Simulation summary

With r2SCAN+D3, we obtain for a-Ge₀.₃₅Si₀.₂S₀.₄₅ (remark: a learned potential made the glass) a form. energy of -0.251 eV atom⁻¹.
Calculations on a-Si₀.₈₇Al₀.₁₃O₁.₉₄ with r2SCAN (remark: a learned potential made the glass) yield a form. energy of -2.920 eV atom⁻¹.
With r2SCAN+D3, we obtain for amorphous Sb22Si8Te46.9Se23.1 (remark: a learned potential made the glass) a form. energy of -0.090 eV atom⁻¹.
With r2SCAN+D3, we obtain for a-Ge₀.₁₄As₀.₁Se₀.₇₆ (remark: a learned potential made the glass) a form. energy of -0.069 eV atom⁻¹.
Calculations on a-Ge₀.₂₃Te₀.₀₉₂S₀.₆₇₈ with r2SCAN+D3 (remark: a learned potential made the glass) yield a form. energy of -0.168 eV atom⁻¹.
Calculations on a-Ge₀.₂₄Si₀.₁Te₀.₆₆ with r2SCAN+D3 (remark: a learned potential made the glass) yield a form. energy of 0.040 eV atom⁻¹.
Calculations on amorphous Al63Si37 oxynitride with 20% N with r2SCAN (remark: a learned potential made the glass) yield a form. energy of -2.606 eV atom⁻¹.
With r2SCAN, we obtain for a-Si₀.₅₈Mg₀.₄₂O₁.₅₈ (remark: a learned potential made the glass) a form. energy of -2.914 eV atom⁻¹.
With r2SCAN+D3, we obtain for a-Ge₀.₃₄As₀.₀₅Te₀.₆₁ (remark: a learned potential made the glass) a form. energy of 0.058 eV atom⁻¹.
Calculations on a-Ge₀.₂Si₀.₁₉Te₀.₂₀₁S₀.₄₀₉ with r2SCAN+D3 (remark: a learned potential made the glass) yield a form. energy of -0.321 eV atom⁻¹.
With r2SCAN+D3, we obtain for amorphous As29Ge10Se61 (remark: a learned potential made the glass) a form. energy of -0.082 eV atom⁻¹.
Calculations on amorphous Si17Ga8Se75 with r2SCAN+D3 (remark: a learned potential made the glass) yield a form. energy of -0.285 eV atom⁻¹.